Q: What does DFT (r2SCAN) give for the scandium aluminum carbide ScAl3C3 (P63/mmc, No. 194)?
A: The bulk modulus is 177 GPa.

Task: estimate the hybrid DFT (HSE06) result for the cesium magnesium bromide Cs2Mg3Br8 (C2/m, No. 12).
Answer: theoretical least direct gap 5.05 eV and theoretical band gap with spin-orbit coupling 4.93 eV